HfTiN [Pmn2_1]
functional: r²SCAN
logarithmic average phonon frequency ω_log in r2SCAN: 27.7 meV
clean-limit London penetration depth (r2SCAN): 64 nm
ξ_clean: 377 nm
relative width of the superconducting gap distribution on the Fermi surface (r2SCAN functional): 67 %
λ⟨ω²⟩ (r2SCAN): 638 meV²

ScAlCO [P6_3mc]
functional: PBEsol, with HSE06's band energies
acoustic-phonon share of the inverse hole mobility 1/μ_h (nearest 5%): 10 %
τ_m (holes): 28 fs
μ_p ∥ c (uniaxial crystal): 17 cm2/V·s
hole mobility along the highest-mobility axis (full matrix elements): 77 cm2/V·s
thermopower magnitude at a hole density of 10¹⁸ cm⁻³ from the same model: 510 μV/K
hole density-of-states effective mass (HSE06 bands): 1.76 m_0

BaPd5Ge3 [Cmcm]
functional: r²SCAN
compression modulus: 112 GPa

Co2Ge3 [C2/c]
functional: r²SCAN
E_f: 0.02 eV per atom